DFT results

[LAK ΔSCF on r2SCAN geometries] amorphous InGaZnO4 (cooled at 270 K/ps), In atom (with a share of the trapped electrons; neighbours O at 2.10, 2.24 and 2.25 Å; nearest metal Zn at 3.02 Å; 3.65 Å from the defect) at interstitial H (charge -1; as a hydroxyl; nearest metals Zn at 2.2 Å, Zn at 2.3 Å, In at 2.5 Å, In at 2.6 Å and In at 2.7 Å) (remark: not checked against measurements; a learned potential made the glass; metals trap two of the electrons, and in HSE06 such forms are almost never as stable as charge +1; includes a lasting rearrangement of the glass; without the cell's charged background, about 0.2 eV higher per unit of positive charge): core-level In 3d binding-energy shift (relative to its element's mean in the defect-free film) = -0.33 eV
[HSE06 ΔSCF on r2SCAN geometries] amorphous indium gallium zinc oxide with an atomic ratio of In:Ga:Zn = 2:1:1, In atom (with a share of the trapped electrons; neighbours O at 2.11, 2.18, 2.18 and 2.30 Å; nearest metal In at 2.89 Å; 2.71 Å from the defect) at interstitial H (charge -1; as a hydroxyl; nearest metals Ga at 2.4 Å, Ga at 2.7 Å, In at 2.7 Å, Ga at 2.8 Å and Ga at 3.1 Å) (remark: not checked against measurements; a learned potential made the glass; the structure isn't a minimum in HSE06; it may ionize in a larger cell; metals trap two of the electrons, and in HSE06 such forms are almost never as stable as charge +1; without the cell's charged background, about 0.2 eV higher per unit of positive charge): core-level In 3d binding-energy shift (relative to its element's mean in the defect-free film) = -0.41 eV
[HSE06 ΔSCF on r2SCAN geometries] amorphous In-Ga-Zn oxide (In:Ga:Zn = 5:1:3), In atom (neighbours O at 2.09, 2.10, 2.13 and 2.25 Å; H at 1.87 Å; nearest metal Ga at 2.99 Å; 1.87 Å from the defect) at an O vacancy holding two H (charge +2; as one H on metal and a hydroxyl; the missing O was bonded to 3 In and 1 Zn; nearest metals In at 2.1 Å, In at 2.1 Å, In at 2.6 Å, Zn at 2.7 Å and In at 3.6 Å) (remark: not checked against measurements; a learned potential made the glass; includes a lasting rearrangement of the glass; without the cell's charged background, about 0.2 eV higher per unit of positive charge): core-level In 3d binding-energy shift (relative to its element's mean in the defect-free film) = 0.35 eV
[r2SCAN ΔSCF] amorphous In-Zn oxide (In:Zn = 2:1), In atom (neighbours O at 2.05, 2.15, 2.17 and 2.24 Å; H at 1.92 Å; nearest metal In at 3.11 Å; 1.92 Å from the defect) at an O vacancy holding one H (charge -1; as H on metal; the missing O was bonded to 3 In; nearest metals In at 2.0 Å, In at 2.0 Å, In at 2.2 Å, In at 3.3 Å and In at 3.8 Å) (remark: not checked against measurements; a learned potential made the glass; the structure isn't a minimum in HSE06; it may ionize in a larger cell; metals trap two of the electrons, and in HSE06 such forms are almost never as stable as charge +1; includes a lasting rearrangement of the glass; without the cell's charged background, about 0.2 eV higher per unit of positive charge): core-level In 3d binding-energy shift (relative to its element's mean in the defect-free film) = 0.06 eV
[LAK ΔSCF on r2SCAN geometries] amorphous indium gallium zinc oxide with an atomic ratio of In:Ga:Zn = 3:1:1, In atom (neighbours O at 2.09, 2.14, 2.20 and 2.24 Å; H at 1.82 Å; nearest metal Ga at 3.17 Å; 1.82 Å from the defect) at an O vacancy holding two H (charge +2; as one H on metal and a hydroxyl; the missing O was bonded to 3 In; nearest metals In at 1.8 Å, In at 2.5 Å, In at 2.7 Å, Zn at 3.3 Å and In at 3.5 Å) (remark: not checked against measurements; a learned potential made the glass; without the cell's charged background, about 0.2 eV higher per unit of positive charge): core-level In 3d binding-energy shift (relative to its element's mean in the defect-free film) = 0.16 eV
[HSE06 ΔSCF on r2SCAN geometries] non-crystalline In-Ga oxide of metal composition In:Ga = 3:1, random atom, defect-free (remark: not checked against measurements; a learned potential made the glass): core-level In 3d binding-energy shift (relative to its element's mean in the defect-free film, mean over 8 sites) = 0.01 eV, core-level In 3d binding-energy shift (relative to its element's mean in the defect-free film, lowest of 8 sites) = -0.33 eV, core-level In 3d binding-energy shift (relative to its element's mean in the defect-free film, highest of 8 sites) = 0.37 eV, scatter (1σ) of the core-level In 3d binding-energy shift (over 8 sites) = 0.24 eV, core-level In 3d binding-energy shift (relative to its element's mean in the defect-free film, mean over the 5 sites where it's bonded to 5 O) = 0.08 eV, core-level In 3d binding-energy shift (relative to its element's mean in the defect-free film, mean over the 3 sites where it's bonded to 6 O) = -0.10 eV
[HSE06 ΔSCF on r2SCAN geometries] indium monophosphide (InP), Mg(In) center, charge -1, atom: In with 4 P at 2.53 to 2.57 Å, 4.1 Å from the defect (remark: such values missed their lab check, which had only other elements; one k-point can split like atoms by about 0.3 eV): core-level In 3d binding-energy shift (relative to the perfect crystal) = -0.29 eV
[r2SCAN ΔSCF] non-crystalline In-Zn oxide of metal composition In:Zn = 1:2, In atom (with a share of the trapped electrons; neighbours O at 2.13, 2.25, 2.28 and 2.32 Å; nearest metal Zn at 2.62 Å; 4.24 Å from the defect) at interstitial H (charge -1; as a hydroxyl; nearest metals Zn at 2.5 Å, Zn at 2.5 Å, Zn at 2.6 Å, Zn at 2.6 Å and In at 2.7 Å) (remark: not checked against measurements; a learned potential made the glass; it may ionize in a larger cell; metals trap two of the electrons, and in HSE06 such forms are almost never as stable as charge +1; without the cell's charged background, about 0.2 eV higher per unit of positive charge): core-level In 3d binding-energy shift (relative to its element's mean in the defect-free film) = -0.38 eV
[HSE06 ΔSCF on r2SCAN geometries] amorphous In-Ga oxide (In:Ga = 2:1), nearest metal to an H on metal at an O vacancy holding one H (charge +1) (remark: not checked against measurements; a learned potential made the glass; without the cell's charged background, about 0.2 eV higher per unit of positive charge; some sites include a lasting rearrangement of the glass): core-level In 3d binding-energy shift (relative to its element's mean in the defect-free film, mean over 4 sites where that is In) = 0.08 eV, core-level In 3d binding-energy shift (relative to its element's mean in the defect-free film, lowest of 4 sites where that is In) = -0.35 eV, core-level In 3d binding-energy shift (relative to its element's mean in the defect-free film, highest of 4 sites where that is In) = 0.47 eV
[HSE06 ΔSCF on r2SCAN geometries] amorphous indium gallium zinc oxide with an atomic ratio of In:Ga:Zn = 2:1:2, nearest metal to an H on metal at an O vacancy holding one H (charge -1; with two electrons trapped on metals) (remark: not checked against measurements; a learned potential made the glass; without the cell's charged background, about 0.2 eV higher per unit of positive charge; most sites may ionize in a larger cell; some sites aren't minima in HSE06; some sites include a lasting rearrangement of the glass; most sites are probably less stable than at charge +1): core-level In 3d binding-energy shift (relative to its element's mean in the defect-free film, mean over 5 sites where that is In) = -0.11 eV, core-level In 3d binding-energy shift (relative to its element's mean in the defect-free film, lowest of 5 sites where that is In) = -0.28 eV, core-level In 3d binding-energy shift (relative to its element's mean in the defect-free film, highest of 5 sites where that is In) = 0.20 eV
[r2SCAN ΔSCF] amorphous indium gallium zinc oxide with an atomic ratio of In:Ga:Zn = 1:3:2, In atom (with a share of the trapped electrons; neighbours O at 2.06, 2.17, 2.24 and 2.43 Å; nearest metal Ga at 2.57 Å; 4.96 Å from the defect) at an O vacancy holding one H (charge -1; as H on metal; the missing O was bonded to 2 Ga and 1 Zn; nearest metals Zn at 1.9 Å, Ga at 2.0 Å, Ga at 2.7 Å, Ga at 3.2 Å and In at 3.4 Å) (remark: not checked against measurements; a learned potential made the glass; metals trap two of the electrons, and in HSE06 such forms are almost never as stable as charge +1; without the cell's charged background, about 0.2 eV higher per unit of positive charge): core-level In 3d binding-energy shift (relative to its element's mean in the defect-free film) = -0.51 eV
[HSE06 ΔSCF on r2SCAN geometries] amorphous In-Ga-Zn oxide (In:Ga:Zn = 2:3:1), In atom (neighbours O at 2.07, 2.10, 2.13, 2.15, 2.27 and 2.53 Å; nearest metal Zn at 3.10 Å), defect-free, quenched sample 1 (remark: not checked against measurements; a learned potential made the glass): core-level In 3d binding-energy shift (relative to its element's mean in the defect-free film) = -0.50 eV
[PBEsol ΔSCF on r2SCAN geometries] bixbyite indium sesquioxide, Vac(O)–Vac(In) pair, charge -1, on the In site with 6 O at 2.13 to 2.23 Å, atom: In with 6 O at 2.07 to 2.28 Å, 3.3 Å from the defect (remark: such values missed their lab check, which had only other elements): core-level In 3d binding-energy shift (relative to the same site in the perfect crystal) = -0.75 eV, core-level In 3d binding-energy shift (relative to the mean over In's sites in the perfect crystal) = -0.79 eV
[HSE06 ΔSCF on r2SCAN geometries] amorphous In-Ga-Zn oxide (In:Ga:Zn = 3:2:1), In atom (with a share of the trapped electrons; neighbours O at 2.16, 2.28, 2.31 and 2.38 Å; nearest metal In at 2.89 Å; 5.52 Å from the defect) at interstitial H (charge -1; as a hydroxyl; nearest metals Ga at 2.3 Å, Zn at 2.5 Å, Ga at 2.6 Å, In at 2.8 Å and In at 2.8 Å) (remark: not checked against measurements; a learned potential made the glass; metals trap two of the electrons, and in HSE06 such forms are almost never as stable as charge +1; includes a lasting rearrangement of the glass; without the cell's charged background, about 0.2 eV higher per unit of positive charge): core-level In 3d binding-energy shift (relative to its element's mean in the defect-free film) = -0.05 eV
[r2SCAN ΔSCF] non-crystalline In-Zn oxide of metal composition In:Zn = 1:3, In atom (with a share of the trapped electrons; neighbours O at 2.20, 2.25, 2.26, 2.27 and 2.38 Å; nearest metal Zn at 2.72 Å; 2.13 Å from the defect) at an O vacancy holding one H (charge -1; as H on metal; the missing O was bonded to 1 In and 3 Zn; nearest metals Zn at 1.5 Å, Zn at 2.0 Å, Zn at 2.1 Å, In at 2.1 Å and In at 3.5 Å) (remark: not checked against measurements; a learned potential made the glass; it may ionize in a larger cell; metals trap two of the electrons, and in HSE06 such forms are almost never as stable as charge +1; without the cell's charged background, about 0.2 eV higher per unit of positive charge): core-level In 3d binding-energy shift (relative to its element's mean in the defect-free film) = -0.35 eV
[PBEsol ΔSCF on HSE06 geometries] amorphous HfO₂/amorphous InGa₃Zn₂O₈ heterostructure, In atom (bonded to 5 O at 2.06 to 2.36 Å; 6.0 Å into the amorphous InGa3Zn2O8 from the interface) in a stack (remark: atoms' shifts narrowly missed their lab check; one small model of the interface): core-level In 3d binding-energy shift (relative to the mean line inside the amorphous InGa3Zn2O8) = 0.19 eV, initial-state part of the In 3d shift (relative to the mean line inside the amorphous InGa3Zn2O8) = 0.21 eV, final-state (screening) part of the In 3d shift (relative to the mean line inside the amorphous InGa3Zn2O8) = -0.02 eV
[HSE06 ΔSCF on r2SCAN geometries] CuAu-type In₀.₅Ga₀.₅As, Hᵢ–Vac(As) pair, In and Ga in alternate (001) planes (the real alloy is mostly random), charge 0, atom: In with 3 As at 2.67 to 2.78 Å and 1 In at 2.97 Å, 2.2 Å from the defect (remark: such values missed their lab check, which had only other elements; one k-point can split like atoms by about 0.3 eV): core-level In 3d binding-energy shift (relative to the perfect crystal) = -0.12 eV
[HSE06 ΔSCF on r2SCAN geometries] amorphous indium gallium zinc oxide with an atomic ratio of In:Ga:Zn = 3:1:2, In atom (with a share of the trapped electrons; neighbours O at 2.07, 2.22 and 2.39 Å; nearest metal Zn at 2.75 Å; 1.7 Å from the defect) at an O vacancy (charge 0; the missing O was bonded to 1 In, 2 Ga and 1 Zn; nearest metals In at 1.7 Å, Ga at 2.0 Å, Zn at 2.1 Å, Ga at 2.2 Å and In at 3.7 Å) (remark: not checked against measurements; a learned potential made the glass; it may ionize in a larger cell): core-level In 3d binding-energy shift (relative to its element's mean in the defect-free film) = -0.74 eV
[HSE06 ΔSCF] amorphous Al₂O₃/amorphous In₃GaZn₂O₈ heterostructure, In atom (bonded to 5 O at 2.05 to 2.17 Å; 2.2 Å from the defect's centre; 1.1 Å into the amorphous In3GaZn2O8 from the interface) at an O vacancy (charge +2; 0.1 Å into the amorphous In3GaZn2O8 from the interface) in a stack (remark: atoms' shifts narrowly missed their lab check; one small model of the interface; includes a wider rearrangement of the stack; atoms move off their sites): core-level In 3d binding-energy shift (relative to the mean line inside the amorphous In3GaZn2O8 without the defect) = 0.37 eV
[LAK ΔSCF on r2SCAN geometries] amorphous In-Ga-Zn oxide (In:Ga:Zn = 5:1:6), metal with a share of the trapped electrons at interstitial H (charge -1; with two electrons trapped on metals) (remark: not checked against measurements; a learned potential made the glass; without the cell's charged background, about 0.2 eV higher per unit of positive charge; most sites may ionize in a larger cell; some sites aren't minima in HSE06; most sites include a lasting rearrangement of the glass; most sites are probably less stable than at charge +1): core-level In 3d binding-energy shift (relative to its element's mean in the defect-free film, mean over 17 sites where that is In) = -0.37 eV, core-level In 3d binding-energy shift (relative to its element's mean in the defect-free film, lowest of 17 sites where that is In) = -0.64 eV, core-level In 3d binding-energy shift (relative to its element's mean in the defect-free film, highest of 17 sites where that is In) = -0.10 eV, core-level In 3d binding-energy shift (relative to its element's mean in the defect-free film, mean over the 9 sites where it's bonded to 3 O) = -0.39 eV, core-level In 3d binding-energy shift (relative to its element's mean in the defect-free film, mean over the 8 sites where it's bonded to 4 O) = -0.35 eV, core-level Zn 2p binding-energy shift (relative to its element's mean in the defect-free film, mean over 7 sites where that is Zn) = -0.15 eV
[LAK ΔSCF on r2SCAN geometries] amorphous indium gallium zinc oxide with an atomic ratio of In:Ga:Zn = 1:2:1, In atom (neighbours O at 2.10, 2.10, 2.10, 2.13 and 2.22 Å; nearest metal Ga at 2.99 Å), undefected host, quenched structure no. 2 (remark: not checked against measurements; a learned potential made the glass): core-level In 3d binding-energy shift (relative to its element's mean in the defect-free film) = 0.14 eV
[r2SCAN ΔSCF] amorphous In-Zn oxide (In:Zn = 1:1), In atom (with a share of the trapped electrons; neighbours O at 2.04, 2.15, 2.29 and 2.29 Å; nearest metal Zn at 2.96 Å; 1.92 Å from the defect) at an O vacancy (charge 0; the missing O was bonded to 4 In; nearest metals In at 1.9 Å, In at 2.1 Å, In at 2.2 Å, In at 2.4 Å and Zn at 3.5 Å) (remark: not checked against measurements; a learned potential made the glass; it may ionize in a larger cell): core-level In 3d binding-energy shift (relative to its element's mean in the defect-free film) = -0.63 eV
[r2SCAN ΔSCF] non-crystalline In-Ga oxide of metal composition In:Ga = 1:1, In atom (neighbours O at 2.09, 2.14, 2.14, 2.18 and 2.24 Å; nearest metal In at 3.05 Å; 2.13 Å from the defect) at an O vacancy (charge +2; the missing O was bonded to 2 In and 1 Ga; nearest metals In at 2.1 Å, Ga at 2.5 Å, In at 2.6 Å, In at 3.2 Å and In at 3.3 Å) (remark: not checked against measurements; a learned potential made the glass; includes a lasting rearrangement of the glass; without the cell's charged background, about 0.2 eV higher per unit of positive charge): core-level In 3d binding-energy shift (relative to its element's mean in the defect-free film) = 0.47 eV
[HSE06 ΔSCF on r2SCAN geometries] non-crystalline In-Zn oxide of metal composition In:Zn = 5:1, In atom (with a share of the trapped electrons; neighbours O at 2.16, 2.22, 2.26, 2.26 and 2.34 Å; nearest metal Zn at 3.12 Å; 5.85 Å from the defect) at interstitial H (charge -1; as a hydroxyl; nearest metals In at 2.6 Å, In at 2.7 Å, In at 2.8 Å, In at 2.9 Å and In at 2.9 Å) (remark: not checked against measurements; a learned potential made the glass; it may ionize in a larger cell; metals trap two of the electrons, and in HSE06 such forms are almost never as stable as charge +1; includes a lasting rearrangement of the glass; without the cell's charged background, about 0.2 eV higher per unit of positive charge): core-level In 3d binding-energy shift (relative to its element's mean in the defect-free film) = -0.65 eV